First-principles data

With r²SCAN with spin–orbit coupling + Boltzmann transport with a constant mean free path, we obtain for ZrLiSe2 (P-3m1) (geometry optimized at the r²SCAN level) (remark: the same calculation in r2SCAN missed its lab check; the lattice has imaginary phonons at 295 K in one or more functionals; so anisotropic that a polycrystal's value can lie far from the mean) an apparent carrier concentration from the magnitude of the mean Hall coefficient at 295 K of 2.29 ×10²² cm⁻³ and a Hall mobility μH at 295 K per nanometer of mean free path of 1.54 cm2/V·s. With r²SCAN with spin–orbit coupling + Boltzmann transport with a constant mean free path, we obtain for LaNiIn4 (Cmcm) (r2SCAN structure, axes a < c < b) (remark: the same calculation in r2SCAN missed its lab check) an apparent carrier concentration from the magnitude of the mean Hall coefficient at 295 K of 2.76 ×10²² cm⁻³ and a Hall mobility μH at 295 K per nanometer of mean free path of 1.14 cm2/V·s. Calculations on B2 AuMg (geometry optimized at the r²SCAN level) with r²SCAN + Boltzmann transport with a constant mean free path (remark: this method missed its lab check) yield an apparent carrier concentration from the magnitude of the mean Hall coefficient at 295 K of 16.9 ×10²² cm⁻³ and a Hall mobility μH at 295 K per nanometer of mean free path of 0.421 cm2/V·s. Calculations on Pt2Ca (P63/mmc) (geometry optimized at the r²SCAN level) with PBEsol + Boltzmann transport with a constant mean free path (remark: the same calculation in r2SCAN missed its lab check) yield an apparent carrier concentration from the magnitude of the mean Hall coefficient at 295 K of 1.42 ×10²² cm⁻³ and a Hall mobility μH at 295 K per nanometer of mean free path of 2.20 cm2/V·s. Calculations on B2 YAu (Pm-3m) (r2SCAN structure) with PBEsol + Boltzmann transport with a constant mean free path (remark: the same calculation in r2SCAN missed its lab check) yield an apparent carrier concentration from the magnitude of the mean Hall coefficient at 295 K of 7.27 ×10²² cm⁻³ and a Hall mobility μH at 295 K per nanometer of mean free path of 0.701 cm2/V·s. With r²SCAN with spin–orbit coupling + Boltzmann transport with a constant mean free path, we obtain for Be5Zr (P6/mmm) (geometry optimized at the r²SCAN level) (remark: the same calculation in r2SCAN missed its lab check) an apparent carrier concentration from the magnitude of the mean Hall coefficient at 295 K of 0.853 ×10²² cm⁻³ and a Hall mobility μH at 295 K per nanometer of mean free path of 3.74 cm2/V·s. Calculations on Bi2Rh (P-1) (crystal structure from r²SCAN, cell edges a, b, c in order of increasing length) with r²SCAN + Boltzmann transport with a constant mean free path (remark: this method missed its lab check; without dispersion, so weakly bound layers or chains may lie too far apart; the bands' parts of the mean Hall coefficient nearly cancel, so unequal scattering could change even its sign) yield an apparent carrier concentration from the magnitude of the mean Hall coefficient at 295 K of 0.661 ×10²² cm⁻³ and a Hall mobility μH at 295 K per nanometer of mean free path of 1.25 cm2/V·s. Calculations on HfRh (Pm-3m) (r2SCAN structure) with PBEsol + Boltzmann transport with a constant mean free path (remark: the same calculation in r2SCAN missed its lab check; the lattice has imaginary phonons at 295 K in one or more functionals) yield an apparent carrier concentration from the magnitude of the mean Hall coefficient at 295 K of 6.91 ×10²² cm⁻³ and a Hall mobility μH at 295 K per nanometer of mean free path of 1.46 cm2/V·s. Calculations on CsCl-type TlCa (geometry optimized at the r²SCAN level) with HSE06 + Boltzmann transport with a constant mean free path (remark: the same calculation in r2SCAN missed its lab check) yield an apparent carrier concentration from the magnitude of the mean Hall coefficient at 295 K of 89.5 ×10²² cm⁻³ and a Hall mobility μH at 295 K per nanometer of mean free path of 0.0614 cm2/V·s. With r²SCAN + Boltzmann transport with a constant mean free path, we obtain for ThSi2-type BaGe2 (I41/amd) (r2SCAN structure) (remark: this method missed its lab check; the bands' parts of the mean Hall coefficient nearly cancel, so unequal scattering could change even its sign) an apparent carrier concentration from the magnitude of the mean Hall coefficient at 295 K of 2.07 ×10²² cm⁻³ and a Hall mobility μH at 295 K per nanometer of mean free path of 0.941 cm2/V·s. Calculations on C40 tantalum digermanide (geometry optimized at the r²SCAN level) with HSE06 + Boltzmann transport with a constant mean free path (remark: the same calculation in r2SCAN missed its lab check) yield an apparent carrier concentration from the magnitude of the mean Hall coefficient at 295 K of 1.57 ×10²² cm⁻³ and a Hall mobility μH at 295 K per nanometer of mean free path of 2.29 cm2/V·s. Calculations on AlB2-type vanadium diboride (P6/mmm) (geometry optimized at the r²SCAN level) with r²SCAN + Boltzmann transport with a constant mean free path (remark: this method missed its lab check; the bands' parts of the mean Hall coefficient nearly cancel, so unequal scattering could change even its sign) yield an apparent carrier concentration from the magnitude of the mean Hall coefficient at 295 K of 30.2 ×10²² cm⁻³ and a Hall mobility μH at 295 K per nanometer of mean free path of 0.285 cm2/V·s.